Calculated properties

- L10 FeNi: PET-OMat-S (machine-learned potential) (remark: doubtful: the cell and its end members may not have kept one structure) energy of mixing from Fe and Ni in the Fm-3m structure -111.3 meV/atom